DFT results

formula  system  method  electron band mass [m_0]
HfZrSn4S12  freestanding sheet  DFT (PBE)  0.67